Simulation summary

crystal  space group  case  theory  work function [eV]  experiment
TiNbMn4SnSb  P4/mmm  (112)-oriented surface  r²SCAN  4.28  -
PaCo2  I41/amd  (112)-oriented surface  r²SCAN  3.94  -
W2Ga2Al2Si  C2/m  (31-1)-oriented surface  r²SCAN  4.52  -
NiSnSb2  Immm  (001)-oriented surface, no spin  r²SCAN  4.32  -
TiNbAs2  P21/m  (101)-oriented surface  r²SCAN  4.48  -
ScNiAl2  Cmcm  (010)-oriented surface, no spin  r²SCAN  3.20  -
kagome FeGe  -  (10-10)-oriented surface  r²SCAN  4.55  -
Ca7Ni13  P-6m2  (0001)-oriented surface  r²SCAN  3.16  -
Y5Ni2  C2/c  (11-1)-oriented surface, no spin  r²SCAN  3.01  -
Cu2GeSb2S6  Cm  (010) surface  r2SCAN+rVV10  5.04  -
V4Pd  I4/m  (310) surface  r2SCAN+rVV10  3.93  -
Heusler Co2FeGe  Fm-3m  (331)-oriented surface  r²SCAN  4.27  -
Ni2Th7N5  Cmmm  (111) surface, no spin  r²SCAN  2.60  -
Sc2Pd3PtGa2  Pmc21  (130)-oriented surface  r²SCAN  4.25  -
YFe  I41/amd  (001) surface  r²SCAN  3.14  -
Na2HgGe  Cmcm  (110) surface  r2SCAN+rVV10  2.88  -
VNiSi  Pnma  (001)-oriented surface  r²SCAN  4.19  -
Ni4Pd  I4/m  (101)-oriented surface  r2SCAN+rVV10  4.51  -
Fe3CoAl4  Cmmm  (401)-oriented surface  r²SCAN  4.55  -
TiMnCo4Ge2  I41/amd  (102)-oriented surface  r²SCAN  4.48  -
Th2NiP2  P63/mmc  (10-10)-oriented surface, no spin  r²SCAN  3.49  -
HfMn3Co3Ru  R-3m  (01-12)-oriented surface  r²SCAN  4.15  -
Rh2MnSi  Fm-3m  (210) surface  r²SCAN  4.18  -
beta-MnB  -  (102)-oriented surface  r²SCAN  4.60  -
CaCo4N4  I4/m  (110)-oriented surface  r²SCAN  1.95  -
V4AlC4  I4/m  (110)-oriented surface  GGA-PBEsol  4.39  -
V9InSn2  Cmcm  (001)-oriented surface  r²SCAN  4.48  -
Ca2TiVN4  P21/m  (012)-oriented surface  r²SCAN  2.49  -
Ti2NbSn  P42/mmc  (111)-oriented surface  r²SCAN  3.85  -
YCrRu  Imma  (011) surface  r²SCAN  2.71  -
MnFeB  C2/m  (20-1)-oriented surface  r²SCAN  4.61  -
B-phase VO2  -  (60-1)-oriented surface  r²SCAN  4.99  VO2 (P21/c): work function = 4.81 eV